DFT results

Task: estimate the DFT-r2SCAN result for MgO (210) (Fm-3m) (15.9 Å thick slab, stepped cut, 4.20 × 9.38 Å surface cell) (remark: may be a surface state).
Answer: ionization energy from the highest occupied level 5.53 eV

Task: estimate the DFT-r2SCAN result for the (100) surface of SrTiO3 (Pm-3m) (cubic perovskite structure, 15.6 Å slab, relaxed in the 1×1 cell, cut between atomic planes 1.95 Å apart, with Sr and O outermost on one side and Ti and O on the other) (remark: in r2SCAN the structure is unstable, or nearly so, even before it's strained; may depend on the slab's thickness; may be a surface state).
Answer: ionisation energy of the Sr- and O-terminated surface 2.80 eV and ionisation energy of the Ti- and O-terminated surface 5.55 eV

Q: What does DFT-r2SCAN give for the (110) surface of ScN (Fm-3m) (15.9 Å slab, relaxed in the 1×1 cell, cut between atomic planes 1.59 Å apart, with Sc and N outermost on both sides) (remark: may be a surface state)?
A: The ionization energy from the highest occupied level is 3.39 eV.

Task: estimate the DFT-r2SCAN result for CeO2 (110) (Fm-3m) (fluorite structure, 15.4 Å slab, stepped cleavage, lateral cell 3.85 Å by 10.88 Å) (remark: may depend on the slab's thickness; may be a surface state).
Answer: ionization energy from the highest occupied level 5.79 eV

Task: estimate the DFT-r2SCAN result for AlP (100) (F-43m) (19.2 Å thick slab, stepped cut, 5.47 × 5.47 Å surface cell) (remark: may depend on the slab's thickness; may be a surface state).
Answer: ionization energy from the highest occupied level 5.76 eV